r²SCAN run on ordered Ga0.125Al0.875N in No. 65, +2% biaxial strain in the (001) plane finished: distance from aluminum to the furthest atom in its first coordination sphere = 2.089 Å, εzz (z normal to the (001) plane) = -0.497 %
r²SCAN run on ordered In0.25Ga0.5Al0.25Sb in No. 38 finished: distance from aluminum to the furthest atom in its first coordination sphere = 2.709 Å
r²SCAN run on W2Co3Al in Cmmm, -2.4% biaxial strain in the (001) plane finished: distance from aluminum to the furthest atom in its first coordination sphere = 2.763 Å, εzz (z normal to the (001) plane) = 2.139 %
HSE06 run on GaAlSSe2 in No. 9, -4.5% biaxial strain in the (001) plane finished: distance from aluminum to the furthest atom in its first coordination sphere = 2.430 Å, εzz (z normal to the (001) plane) = 1.261 %
r²SCAN run on Al4NP3 in Amm2 finished: distance from aluminum to the furthest atom in its first coordination sphere = 2.279 Å
r²SCAN run on ordered Ga0.25Al0.75P0.5As0.5 in No. 25, at 4.5 GPa finished: distance from aluminum to the furthest atom in its first coordination sphere = 2.403 Å, volume change = -4.780 %
HSE06 run on ordered In0.5Ga0.25Al0.25P0.75Sb0.25 in No. 8, +1% biaxial strain in the (001) plane finished: distance from aluminum to the furthest atom in its first coordination sphere = 2.615 Å, εzz (z normal to the (001) plane) = -0.991 %
r²SCAN run on Ti5Al2 in No. 12, at 3 GPa finished: distance from aluminum to the furthest atom in its first coordination sphere = 2.945 Å, volume change = -2.406 %
HSE06 run on ordered Ga0.4Al0.6As in No. 8, -0.8% uniaxial strain along [100] finished: distance from aluminum to the furthest atom in its first coordination sphere = 2.458 Å, average strain perpendicular to the loading direction = 0.163 %
r²SCAN run on ordered Ga0.5Al0.5N in No. 59 finished: distance from aluminum to the furthest atom in its first coordination sphere = 2.064 Å
HSE06 run on aluminium niobate in No. 30, +2.4% uniaxial strain along [100] finished: distance from aluminum to the furthest atom in its first coordination sphere = 1.987 Å, average strain perpendicular to the loading direction = -0.579 %
r²SCAN run on aluminium telluride in No. 9, at 2 GPa finished: distance from aluminum to the furthest atom in its first coordination sphere = 2.656 Å, volume change = -6.050 %
HSE06 run on LaAlTe2 in No. 6, -1.2% uniaxial strain along [001] finished: distance from aluminum to the furthest atom in its first coordination sphere = 2.829 Å, average strain perpendicular to the loading direction = 0.304 %
r²SCAN run on MgCuAl in No. 74, at 15 GPa finished: distance from aluminum to the furthest atom in its first coordination sphere = 2.492 Å, volume change = -11.85 %
r²SCAN run on ordered AlP0.5Sb0.5 in No. 26, at 4 GPa finished: distance from aluminum to the furthest atom in its first coordination sphere = 2.617 Å, volume change = -4.972 %
r²SCAN run on GaAlB2N4 in Amm2, +1.6% biaxial strain in the (001) plane finished: distance from aluminum to the furthest atom in its first coordination sphere = 1.854 Å, εzz (z normal to the (001) plane) = -1.086 %